Calculated properties

Task: estimate the r²SCAN result for K$_2$Zn$_3$ScF$_{12}$ [R$\bar{3}$m, rhombohedral].
Answer: volume 15.4 Å³/atom

Q: What does r2SCAN+U give for KCuP$_3$O$_9$ [P1, triclinic]?
A: The volume is 14.8 Å³/atom.